Calculated properties

1. bare Ta(110), ordered monolayer of the amine C6H7N (R-NH2 → RNH2*, R = phenyl), 5.21 molecules per nm², 2 per cell: BEEF-vdW on rev-vdW-DF2 geometries (remark: not checked against measurements; not every molecule is bonded to the surface) grafting energy per molecule from the vapour onto the ungrafted surface (favourable when negative) -0.60 eV